DFT results

Formula; Space group; Method; Remark; Result
ZnTe; F-43m, No. 216; HSE06 (partly with r²SCAN force constants) + 3- and 4-phonon and isotope scattering; not checked against measurements; "mean phonon scattering rate at 300 K (0.5 THz) 3.2 ns⁻¹; mean phonon scattering rate at 300 K (1 THz) 6.7 ns⁻¹; mean phonon scattering rate at 300 K (1.5 THz) 51 ns⁻¹; mean phonon scattering rate at 300 K (2 THz) 69 ns⁻¹"
β-Ga2O3; -; r²SCAN + 3- and 4-phonon and isotope scattering; "not checked against measurements; the longest shear waves are probably too slow"; mean phonon scattering rate at 300 K (1 THz) 15 ns⁻¹
zinc-blende AlAs; F-43m; r²SCAN + 3- and 4-phonon and isotope scattering; not checked against measurements; "mean phonon scattering rate at 300 K (0.5 THz) 0.89 ns⁻¹; mean phonon scattering rate at 300 K (1 THz) 3.3 ns⁻¹; mean phonon scattering rate at 300 K (1.5 THz) 4.8 ns⁻¹; mean phonon scattering rate at 300 K (2 THz) 7.1 ns⁻¹; mean phonon scattering rate at 300 K (3 THz) 18 ns⁻¹; mean phonon scattering rate at 300 K (4 THz) 55 ns⁻¹"